[DFT (PBEsol)] Pb2SeSn2Te3 in R3m, -0.5% biaxial strain in the (0001) plane: lowest optical phonon frequency at Γ (imaginary shown as negative) = 39.92 1/cm
[optB88-vdW] GeSb3 in R-3m (remark: without LO-TO splitting): highest phonon wavenumber at q = 0 (without LO–TO splitting) = 162 1/cm
[optB88-vdW] Sr2SeI2 in P-3m1: atomic volume = 39 Å³/atom
[HSE06 hybrid DFT] CaMgO6WZn in R3: formation energy per atom = -2.4 eV/atom